- thallous selenite (space group P-3): HSE06, on the structure from r2SCAN+rVV10, of the electrons alone, at long wavelengths birefringence in HSE06 0.036, refractive index in HSE06 2.081